First-principles data

At the Boltzmann equation in PET-MAD, on a structure that the potential relaxed and DFT didn't level, hexagonal Ba3TiSiSe7 [#173] (temperature: 300) shows a Tr(κ_L)/3 at 300 K (BTE, ML interatomic potential) of 0.57 W/m-K, a largest eigenvalue of the κ_l tensor at 300 K (MLIP + BTE) of 0.88 W/m-K, a lattice thermal conductivity along the least conductive direction at 300 K (BTE, machine-learned potential) of 0.41 W/m-K, a κ_L,max/κ_L,min at 300 K (MLIP, BTE) of 2.11, an isotopically pure mean κ_L at 300 K (MLIP, BTE) of 0.59 W/m-K and a mean relative phonon linewidth at 300 K (BTE, machine-learning potential) of 5.0 %.

In experiments on V2O5 (Pmmn), the thermal conductivity is 4.4 W/(m K) (298 K). At the Boltzmann equation in PET-MAD, on a structure that the potential relaxed and DFT didn't level, V2O5 [P4/n] (temperature: 300) shows a Tr(κ_L)/3 at 300 K (BTE, ML interatomic potential) of 3.77 W/m-K, a largest eigenvalue of the κ_l tensor at 300 K (MLIP + BTE) of 4.97 W/m-K, a lattice thermal conductivity along the least conductive direction at 300 K (BTE, machine-learned potential) of 1.36 W/m-K, a κ_L,max/κ_L,min at 300 K (MLIP, BTE) of 3.66, an isotopically pure mean κ_L at 300 K (MLIP, BTE) of 3.77 W/m-K and a mean relative phonon linewidth at 300 K (BTE, machine-learning potential) of 4.0 %.

According to Boltzmann equation in PET-MAD, on a structure that the potential relaxed and DFT didn't, rhombohedral rhodium sesquioxide [#167] (temperature: 300) has a Tr(κ_L)/3 at 300 K (BTE, ML interatomic potential) of 62.35 W/m-K, a largest eigenvalue of the κ_l tensor at 300 K (MLIP + BTE) of 63.64 W/m-K, a lattice thermal conductivity along the least conductive direction at 300 K (BTE, machine-learned potential) of 59.77 W/m-K, a κ_L,max/κ_L,min at 300 K (MLIP, BTE) of 1.06, an isotopically pure mean κ_L at 300 K (MLIP, BTE) of 62.38 W/m-K and a mean relative phonon linewidth at 300 K (BTE, machine-learning potential) of 0.5 %.

According to Boltzmann equation in PET-MAD, on a structure that the potential relaxed and DFT didn't, tetragonal Ag2InGaS4 [#82] (temperature: 300) has a Tr(κ_L)/3 at 300 K (BTE, ML interatomic potential) of 0.68 W/m-K, a largest eigenvalue of the κ_l tensor at 300 K (MLIP + BTE) of 0.70 W/m-K, a lattice thermal conductivity along the least conductive direction at 300 K (BTE, machine-learned potential) of 0.65 W/m-K, a κ_L,max/κ_L,min at 300 K (MLIP, BTE) of 1.08, an isotopically pure mean κ_L at 300 K (MLIP, BTE) of 0.69 W/m-K and a mean relative phonon linewidth at 300 K (BTE, machine-learning potential) of 4.2 %.

At the Boltzmann equation in PET-OMAD, on a structure that the potential relaxed and DFT didn't level, orthorhombic KBaRhAs2 [#63] (temperature: 300) shows a Tr(κ_L)/3 at 300 K (BTE, ML interatomic potential) of 1.34 W/m-K, a largest eigenvalue of the κ_l tensor at 300 K (MLIP + BTE) of 1.89 W/m-K, a lattice thermal conductivity along the least conductive direction at 300 K (BTE, machine-learned potential) of 0.97 W/m-K, a κ_L,max/κ_L,min at 300 K (MLIP, BTE) of 1.94, an isotopically pure mean κ_L at 300 K (MLIP, BTE) of 1.34 W/m-K and a mean relative phonon linewidth at 300 K (BTE, machine-learning potential) of 3.9 %.

At the Boltzmann equation in PET-MAD, on a structure that the potential relaxed and DFT didn't level, orthorhombic PtSiS [#29] (temperature: 300) shows a Tr(κ_L)/3 at 300 K (BTE, ML interatomic potential) of 36.06 W/m-K, a largest eigenvalue of the κ_l tensor at 300 K (MLIP + BTE) of 40.92 W/m-K, a lattice thermal conductivity along the least conductive direction at 300 K (BTE, machine-learned potential) of 26.94 W/m-K, a κ_L,max/κ_L,min at 300 K (MLIP, BTE) of 1.52, an isotopically pure mean κ_L at 300 K (MLIP, BTE) of 37.09 W/m-K and a mean relative phonon linewidth at 300 K (BTE, machine-learning potential) of 0.3 %.

At the Boltzmann equation in PET-OMAD (on a structure that the potential relaxed and DFT didn't) level, tetragonal Be2ZrF8 [#119] (temperature: 300) shows a Tr(κ_L)/3 at 300 K (BTE, ML interatomic potential) of 6.00 W/m-K, a largest eigenvalue of the κ_l tensor at 300 K (MLIP + BTE) of 7.50 W/m-K, a lattice thermal conductivity along the least conductive direction at 300 K (BTE, machine-learned potential) of 5.20 W/m-K, a κ_L,max/κ_L,min at 300 K (MLIP, BTE) of 1.45, an isotopically pure mean κ_L at 300 K (MLIP, BTE) of 6.00 W/m-K and a mean relative phonon linewidth at 300 K (BTE, machine-learning potential) of 2.0 %.

According to Boltzmann equation in PET-MAD, on a structure that the potential relaxed and DFT didn't, monoclinic Au2InGaS4 [#10] (temperature: 300) has a Tr(κ_L)/3 at 300 K (BTE, ML interatomic potential) of 4.79 W/m-K, a largest eigenvalue of the κ_l tensor at 300 K (MLIP + BTE) of 8.42 W/m-K, a lattice thermal conductivity along the least conductive direction at 300 K (BTE, machine-learned potential) of 2.81 W/m-K, a κ_L,max/κ_L,min at 300 K (MLIP, BTE) of 3.00, an isotopically pure mean κ_L at 300 K (MLIP, BTE) of 4.80 W/m-K and a mean relative phonon linewidth at 300 K (BTE, machine-learning potential) of 3.0 %.

At the Boltzmann equation in PET-MAD, on a structure that the potential relaxed and DFT didn't level, orthorhombic LaCo3O6 [#63] (temperature: 300) shows a Tr(κ_L)/3 at 300 K (BTE, ML interatomic potential) of 27.43 W/m-K, a largest eigenvalue of the κ_l tensor at 300 K (MLIP + BTE) of 38.85 W/m-K, a lattice thermal conductivity along the least conductive direction at 300 K (BTE, machine-learned potential) of 9.72 W/m-K, a κ_L,max/κ_L,min at 300 K (MLIP, BTE) of 4.00, an isotopically pure mean κ_L at 300 K (MLIP, BTE) of 27.45 W/m-K and a mean relative phonon linewidth at 300 K (BTE, machine-learning potential) of 0.6 %.

At the Boltzmann equation in PET-MAD (on a structure that the potential relaxed and DFT didn't) level, hexagonal bismuth telluride chloride [#186] (temperature: 300) shows a Tr(κ_L)/3 at 300 K (BTE, ML interatomic potential) of 2.00 W/m-K, a largest eigenvalue of the κ_l tensor at 300 K (MLIP + BTE) of 2.70 W/m-K, a lattice thermal conductivity along the least conductive direction at 300 K (BTE, machine-learned potential) of 0.50 W/m-K, a κ_L,max/κ_L,min at 300 K (MLIP, BTE) of 5.15, an isotopically pure mean κ_L at 300 K (MLIP, BTE) of 2.00 W/m-K and a mean relative phonon linewidth at 300 K (BTE, machine-learning potential) of 4.9 %.

According to Boltzmann equation in PET-MAD, on a structure that the potential relaxed and DFT didn't, orthorhombic HgPbP14 [#62] (temperature: 300) has a Tr(κ_L)/3 at 300 K (BTE, ML interatomic potential) of 2.59 W/m-K, a largest eigenvalue of the κ_l tensor at 300 K (MLIP + BTE) of 6.40 W/m-K, a lattice thermal conductivity along the least conductive direction at 300 K (BTE, machine-learned potential) of 0.65 W/m-K, a κ_L,max/κ_L,min at 300 K (MLIP, BTE) of 9.83, an isotopically pure mean κ_L at 300 K (MLIP, BTE) of 2.59 W/m-K and a mean relative phonon linewidth at 300 K (BTE, machine-learning potential) of 1.8 %.

According to Boltzmann equation in PET-MAD, on a structure that the potential relaxed and DFT didn't, tetragonal La2O2BrCl [#99] (temperature: 300) has a Tr(κ_L)/3 at 300 K (BTE, ML interatomic potential) of 4.89 W/m-K, a largest eigenvalue of the κ_l tensor at 300 K (MLIP + BTE) of 6.65 W/m-K, a lattice thermal conductivity along the least conductive direction at 300 K (BTE, machine-learned potential) of 1.36 W/m-K, a κ_L,max/κ_L,min at 300 K (MLIP, BTE) of 4.87, an isotopically pure mean κ_L at 300 K (MLIP, BTE) of 4.92 W/m-K and a mean relative phonon linewidth at 300 K (BTE, machine-learning potential) of 1.7 %.